HfZrMn$_{2}$Fe$_{2}$P$_{4}$ (C222) was studied in r2SCAN, where its formation energy equals -0.7 eV/atom.